Simulation summary

Within r2SCAN molecular dynamics, a primary Si recoil in cubic GeSi (F-43m) (4 Ge nearest neighbours, 144-atom supercell at 0 K, initial velocity ~3° from [-1-1-1] and 68° from the vector to one of those neighbours, aimed to miss the Ge atom 4.1 Å ahead by 2.1 Å) (remark: not checked against measurements) is found to have a threshold displacement energy (for any lasting damage) of 9.52 eV and a threshold displacement energy (for a Frenkel pair, not necessarily of the struck atom) of 9.52 eV.
Within r2SCAN molecular dynamics, a primary Si recoil in O2Si (α-quartz structure, bonded to 4 O, 180-atom cell at 0 K, kicked about 3° off the line of one of its bonds, away from that neighbour, 66° from pointing at a bonded neighbour, 68° from the c axis, on a line that passes 1.4 Å from the Si atom 4.7 Å ahead) (remark: this method missed its lab check in oxides) is found to have a threshold displacement energy (for any lasting damage) of 37.4 eV and a threshold displacement energy (for a Frenkel pair, not necessarily of the struck atom) of 37.4 eV.
A primary Si recoil in N4Si3 (structure: β-Si3N4, coordination: 4 N, cell: 182 atoms, temperature: 0 K, knock-on direction: [-0.9 -0.1 1 -0.09], angle from direction to a bonded neighbor: 56°, impact parameter: 1.3 Å to N 3.0 Å ahead) was studied in r2SCAN molecular dynamics (remark: not checked against measurements; the damage is inferred, as a replacement chain ran right across the periodic cell), where its threshold displacement energy (for any lasting damage) equals 77.5 eV and its threshold displacement energy (for a Frenkel pair, not necessarily of the struck atom) equals 77.5 eV.
A primary C recoil in cubic CSi (F-43m) (4 Si nearest neighbours, 184-atom supercell at 0 K, initial velocity ~3° from [-1-1-1] and 3° from the vector to one of those neighbours, aimed to miss the Si atom 1.9 Å ahead by 0.1 Å) was studied in r2SCAN molecular dynamics (remark: not checked against measurements), where its threshold displacement energy (for any lasting damage) equals 44.8 eV and its threshold displacement energy (for a Frenkel pair, not necessarily of the struck atom) equals 44.8 eV.
Within r2SCAN molecular dynamics, a primary Si recoil in cubic Si (Fd-3m) (4 Si nearest neighbours, 144-atom supercell at 0 K, initial velocity ~3° from [211] and 22° from the vector to one of those neighbours, aimed to miss the Si atom 2.2 Å ahead by 0.9 Å) (remark: not checked against measurements; may be too low, as the damage wasn't relaxed) is found to have a threshold displacement energy (for any lasting damage) of 15.0 eV and a threshold displacement energy (for a Frenkel pair, not necessarily of the struck atom) of 15.0 eV.
A primary Al recoil in hexagonal AlN (P63mc) (wurtzite, coordinated by 4 N, 192-atom supercell at 0 K, recoil away from a neighbor about 3° off their bond axis, 67° from the direction to a bonded neighbor, 72° from the c axis, impact parameter 1.3 Å with the Al atom 4.2 Å ahead) was studied in r2SCAN molecular dynamics (remark: not checked against measurements), where its threshold displacement energy (for any lasting damage) equals 28.4 eV and its threshold displacement energy (for a Frenkel pair, not necessarily of the struck atom) equals 28.4 eV.
Within r2SCAN molecular dynamics, a recoiling O atom in Al2O3 (corundum structure, bonded to 4 Al, 190-atom cell at 0 K, kicked along [-0.23 1 -0.77 0.51], 55° from pointing at a bonded neighbour, on a line that passes 0.7 Å from the O atom 2.6 Å ahead) (remark: this method missed its lab check in oxides) is found to have a threshold displacement energy (for any lasting damage) of 37.4 eV and a threshold displacement energy (for a Frenkel pair, not necessarily of the struck atom) of 37.4 eV.
Within r2SCAN molecular dynamics, a primary Ge recoil in cubic Ge (Fd-3m) ([-0.04 -0.73 1] recoil in a 144-atom cell at 0 K, 4-fold Ge coordination, launched 35° from the vector to a bonded neighbour, initial line of flight passing 0.6 Å from the Ge atom 4.0 Å ahead) (remark: not checked against measurements) is found to have a threshold displacement energy (for any lasting damage) of 49.1 eV and a threshold displacement energy (for a Frenkel pair, not necessarily of the struck atom) of 49.1 eV.
Within r2SCAN molecular dynamics, a primary C recoil in cubic C (Fd-3m) ([0.69 1 -0.38] recoil in a 184-atom cell at 0 K, 4-fold C coordination, launched 54° from the vector to a bonded neighbour, initial line of flight passing 0.8 Å from the C atom 4.3 Å ahead) (remark: not checked against measurements) is found to have a threshold displacement energy (for any lasting damage) of 44.8 eV and a threshold displacement energy (for a Frenkel pair, not necessarily of the struck atom) of 44.8 eV.
A recoiling Mg atom in MgO (Fm-3m) (bonded to 6 O, 184-atom cell at 0 K, kicked about 3° off [211], 37° from pointing at a bonded neighbour, on a line that passes 1.1 Å from the O atom 3.5 Å ahead) was studied in r2SCAN molecular dynamics (remark: this method missed its lab check in oxides), where its threshold displacement energy (for any lasting damage) equals 53.8 eV and its threshold displacement energy (for a Frenkel pair, not necessarily of the struck atom) equals 53.8 eV.